[r²SCAN+rVV10] NaSi2N3(110) surface (Imm2, #44) (remark: perhaps lowered by a distortion): specific surface energy = 1.9 J/m2
[r²SCAN] strontium iridium oxide (Sr3IrO6) (P2_1/c, #14), (100) facet (remark: perhaps lowered by a distortion): specific surface energy = 1.1 J/m2
[r²SCAN] Ti9C4O2(10-11) surface (P-3c1, #165): specific surface energy = 2.4 J/m2
[r²SCAN+rVV10] palladium aluminum telluride (PdAlTe2) (P-3m1, #164), (01-16) facet: specific surface energy = 0.2 J/m2
[r²SCAN] AuAl (P213), (100) surface: specific surface energy = 0.5 J/m2
[r²SCAN+rVV10] radium titanium oxide (RaTiO3) (P6_3/mmc, #194), (10-10) facet: specific surface energy = 1.6 J/m2
[r²SCAN] Ti2GeN4(310) surface (Fd-3m, #227): specific surface energy = 1.8 J/m2
[r²SCAN] protactinium copper silicide (PaCuSi) (P6_3/mmc, #194), (10-13) facet: specific surface energy = 1.9 J/m2
[r²SCAN+rVV10] intermetallic LuTaOs2(331) surface (Fm-3m, #225): specific surface energy = 3.0 J/m2
[r²SCAN] Zr2BN(010) surface (Cmcm, #63): specific surface energy = 1.5 J/m2
[r²SCAN] In2SnO5 (Pnma), (101) surface: specific surface energy = 1.2 J/m2
[r²SCAN] Sc5AgPb3 (P63/mcm), (0001) surface: specific surface energy = 1.0 J/m2